Simulation summary

| Compound | Symmetry | System | Method | Hole effective mass mh* harmonically averaged over directions [m₀] | Strain energy Es [meV per atom] | Mean in-plane stress (negative in compression) [GPa] |
|---|---|---|---|---|---|---|
| InN4Sc2Y | Pmmm | +3% biaxial strain in the (100) plane, other dimensions held | GGA-PBEsol | 0.564 | 29.18 | 12.07 |